r2SCAN meta-GGA predicts that hcp-Ru STGB (20-21)[1-210] with S solute (substituting on the most open Ru site, one solute atom per 0.72 nm²) (remark: this method missed its lab check) has an E_seg vs. substitutional solute in bulk Ru (E_seg < 0: segregation favored) of -0.86 eV.